First-principles data

## Nb4AsP3 (space group Pmm2), neutral Nb vacancy (site 1 of 4), 32-atom cell
r2SCAN meta-GGA results
average displacement of first-nearest-neighbor atoms away from the defect site: -0.004 angstrom
greatest distance moved by any host atom: 0.059 angstrom

## indium aluminum arsenide (In2Al5As7) (space group I-4m2), neutral Al-on-As antisite (site 4 of 4), 28-atom supercell
DFT (PBEsol) results
average displacement of first-nearest-neighbor atoms away from the defect site: 0.097 angstrom
greatest distance moved by any host atom: 0.101 angstrom

## Cd6SSe5 (space group R3), neutral Se vacancy (site 2 of 3), 24-atom cell
r2SCAN meta-GGA results
average displacement of first-nearest-neighbor atoms away from the defect site: -0.316 angstrom
greatest distance moved by any host atom: 0.753 angstrom

## Y2TeSe (space group R-3m), neutral vacant Te site, 28-atom supercell
DFT (PBEsol) results
average displacement of first-nearest-neighbor atoms away from the defect site: -0.088 angstrom
greatest distance moved by any host atom: 0.100 angstrom

## magnesium tin arsenide (Mg6SnAs) (space group Amm2), neutral vacant Mg site (next to 2 As and 10 Mg), 32-atom supercell
DFT (PBEsol) results
average displacement of first-nearest-neighbor atoms away from the defect site: -0.193 angstrom
greatest distance moved by any host atom: 1.286 angstrom

## GeC (space group P3m1), neutral vacant C site (site 3 of 5), 30-atom supercell
DFT (PBEsol) results
average displacement of first-nearest-neighbor atoms away from the defect site: -0.073 angstrom
greatest distance moved by any host atom: 0.079 angstrom

## tantalum germanide (TaGe2) (space group P3212), neutral vacant Ta site, 27-atom supercell
r2SCAN meta-GGA results
average displacement of first-nearest-neighbor atoms away from the defect site: -0.058 angstrom
greatest distance moved by any host atom: 0.148 angstrom

## Ba-Fe-Al compound BaFe2Al9 (space group P6/mmm), neutral vacant Al site (10-fold site), 24-atom supercell
DFT (PBEsol) results
average displacement of first-nearest-neighbor atoms away from the defect site: 0.005 angstrom
greatest distance moved by any host atom: 0.080 angstrom

## Heusler Co2FeSi, neutral vacant Co site, 32-atom supercell
DFT (PBE) results
average displacement of first-nearest-neighbor atoms away from the defect site: -0.089 angstrom
greatest distance moved by any host atom: 0.131 angstrom

## scandium indium aluminum nitride (Sc2InAlN4) (space group R-3m), neutral vacant Al site, 32-atom supercell
DFT (PBEsol) results
average displacement of first-nearest-neighbor atoms away from the defect site: 0.128 angstrom
greatest distance moved by any host atom: 0.131 angstrom

## yttrium scandium indium nitride (YScInN3) (space group Cmmm), neutral vacant Y site (site 2 of 2), 24-atom supercell
DFT (PBE) results
average displacement of first-nearest-neighbor atoms away from the defect site: 0.112 angstrom
greatest distance moved by any host atom: 0.167 angstrom

## MgZnO2 (space group Cmmm), neutral Mg vacancy, 32-atom cell
DFT (PBE) results
average displacement of first-nearest-neighbor atoms away from the defect site: 0.234 angstrom
greatest distance moved by any host atom: 0.301 angstrom

## hafnium zirconium oxide (HfZrO4) (space group Pc), neutral vacant Zr site, 24-atom supercell
DFT (PBE) results
average displacement of first-nearest-neighbor atoms away from the defect site: 0.236 angstrom
greatest distance moved by any host atom: 0.834 angstrom

## niobium vanadium nitride (NbVN2) (space group P-6), neutral Nb-on-vanadium antisite (site 2 of 3), 36-atom supercell
DFT (PBEsol) results
average displacement of first-nearest-neighbor atoms away from the defect site: 0.044 angstrom
greatest distance moved by any host atom: 0.045 angstrom

## β-MgCl2 (space group P-3m1), neutral Cl vacancy, under +1% of biaxial strain in the (0001) plane, 27-atom cell
rVV10 results
average displacement of first-nearest-neighbor atoms away from the defect site: -0.036 angstrom
greatest distance moved by any host atom: 0.051 angstrom

## SiGe (space group R3m), neutral Si vacancy (next to 1 Ge and 3 Si), under +2.4% of biaxial strain in the (0001) plane ({111} on the underlying cubic axes), 32-atom cell
DFT (PBEsol) results
average displacement of first-nearest-neighbor atoms away from the defect site: -0.547 angstrom
greatest distance moved by any host atom: 2.131 angstrom

## TaMoS2Se2 (space group P-6m2), neutral vacant Se site, 24-atom supercell
r²SCAN+D3(BJ) results
average displacement of first-nearest-neighbor atoms away from the defect site: -0.043 angstrom
greatest distance moved by any host atom: 0.061 angstrom

## hafnium zirconium niobium nitride (HfZr2Nb3N6) (space group Pm), neutral Hf-on-Nb antisite (site 1 of 3), 24-atom supercell
DFT (PBEsol) results
average displacement of first-nearest-neighbor atoms away from the defect site: 0.020 angstrom
greatest distance moved by any host atom: 0.022 angstrom

## Pd-Ni compound PdNi2 (space group P-3m1), neutral vacant Pd site, 27-atom supercell
DFT (PBEsol) results
average displacement of first-nearest-neighbor atoms away from the defect site: -0.043 angstrom
greatest distance moved by any host atom: 0.061 angstrom

## calcium magnesium oxide (CaMgO4) (space group P21/c), neutral Ca-on-Mg antisite, 24-atom supercell
DFT (PBEsol) results
average displacement of first-nearest-neighbor atoms away from the defect site: 0.158 angstrom
greatest distance moved by any host atom: 0.173 angstrom

## tantalum tungsten nitride (TaW7N8) (space group Pm), neutral vacant W site (site 1 of 7), 32-atom supercell
r2SCAN meta-GGA results
average displacement of first-nearest-neighbor atoms away from the defect site: 0.068 angstrom
greatest distance moved by any host atom: 0.149 angstrom

## magnesium aluminum boride (MgAlB4) (space group Immm), neutral vacant Al site, 24-atom supercell
r2SCAN meta-GGA results
average displacement of first-nearest-neighbor atoms away from the defect site: 0.015 angstrom
greatest distance moved by any host atom: 0.043 angstrom

## Ga2TeSe (space group P3m1), neutral vacant Se site (site 2 of 2), 32-atom supercell
PBE+D3(BJ) results
average displacement of first-nearest-neighbor atoms away from the defect site: -0.107 angstrom
greatest distance moved by any host atom: 0.566 angstrom

## SnSi4C2Ge3 (space group Cm), neutral vacant Si site (site 3 of 4), 30-atom supercell
r2SCAN meta-GGA results
remark: doubtful: the result may have an error that comes from the set-up or the analysis
average displacement of first-nearest-neighbor atoms away from the defect site: 0.168 angstrom

## HfPtS2Se2 (space group Pm), neutral vacant Hf site, 24-atom supercell
r²SCAN+D3(BJ) results
average displacement of first-nearest-neighbor atoms away from the defect site: -0.015 angstrom
greatest distance moved by any host atom: 0.328 angstrom

## tungsten molybdenum nitride (W2MoN3) (space group P-6m2), neutral vacant N site (next to 3 Mo and 3 W), 24-atom supercell
r2SCAN meta-GGA results
average displacement of first-nearest-neighbor atoms away from the defect site: -0.033 angstrom
greatest distance moved by any host atom: 0.111 angstrom

## W3MoS8 (space group Pmm2), neutral W vacancy (site 3 of 3), 24-atom cell
rev-vdW-DF2 results
average displacement of first-nearest-neighbor atoms away from the defect site: 0.006 angstrom
greatest distance moved by any host atom: 0.079 angstrom

## mercury cadmium sulfide (HgCdS2) (space group Cm), neutral vacant Hg site (site 2 of 3), 36-atom supercell
DFT (PBE) results
average displacement of first-nearest-neighbor atoms away from the defect site: -0.107 angstrom
greatest distance moved by any host atom: 0.163 angstrom

## Si2CGe (space group R3m), neutral Ge-on-Si antisite (next to 4 C), 32-atom supercell
DFT (PBEsol) results
average displacement of first-nearest-neighbor atoms away from the defect site: 0.075 angstrom
greatest distance moved by any host atom: 0.081 angstrom

## In6P3As2Sb (space group P-4m2), neutral Sb-on-As antisite, 24-atom cell
DFT (PBEsol) results
average displacement of first-nearest-neighbor atoms away from the defect site: 0.120 angstrom
greatest distance moved by any host atom: 0.122 angstrom

## Al7GaP4As4 (space group Pmm2), neutral vacant P site (next to 3 Al and 1 Ga), 32-atom supercell
DFT (PBE) results
average displacement of first-nearest-neighbor atoms away from the defect site: -0.176 angstrom
greatest distance moved by any host atom: 0.291 angstrom

## Mg2Ga3AlO8 (space group Cm), neutral Mg-on-Ga antisite (4-fold site), 28-atom cell
DFT (PBE) results
average displacement of first-nearest-neighbor atoms away from the defect site: 0.074 angstrom
greatest distance moved by any host atom: 0.095 angstrom